amorphous HfO$_2$ film surface with an areal OH density of 6.7/nm², reaction O-H* + HfCl4 → O-HfCl3* + HCl at a full inhibitor layer of hexafluoroacetylacetone (enol) (bound by Hhfac + OH* → C5HO2F6* + H2O; 2.5 per nm²), less one molecule per cell,, A = 1.19 nm², P = 10 Pa by transition-state theory on optB88-vdW//r2SCAN+rVV10 (remark: not checked against measurements; one patch of a glass that a learned potential made; the reference layer relaxed to a lower form; with estimated vibrations) -> log10 of the net rate per site in s⁻¹ at 150 °C, ignoring competing reactions 4.1, log10 of the net rate per site in s⁻¹ at 250 °C, ignoring competing reactions 4.1, log10 of the net rate per site in s⁻¹ at 350 °C, ignoring competing reactions 4.1